DFT results

Within DFT (PBEsol), Va_{Ti}⁰ (11-fold site) in Ti₅Ga₄ (P6₃/mcm) (36-atom cell) is found to have an electronic density of states near the Fermi level (within about 0.4 eV) of 1.004 states/eV per atom.

Within PBE0@PBE, Si substituting for Ge (4-fold site) in gamma-Ge3N4 (Fd-3m) (1 in 12) is found to have a calculated largest gap near E_F of 3.951 eV and a calculated occupied-unoccupied gap of 3.951 eV.

Within DFT (LDA), a slab model of the (0001) surface of vanadium disilicide (VSi₂) (about 10 Å thick, with Mo for the outermost V) (remark: doubtful) is found to have a WF of 4.51 eV.

Within PW91, Al_{Si} (next to 3 Si and 1 Sn) in Si₃Ge₂Sn (P3m1) (1 in 12) is found to have an electronic density of states near the Fermi level (within about 0.4 eV) of 0.106 states/eV per atom.